Calculations on Ce3PtZrO9 (Fmmm) with r²SCAN yield a ΔEf of -3.2 eV per atom.
Calculations on CaCu5V2O12 (P21/m) with r²SCAN yield a calculated band gap Eg of 0.0 eV.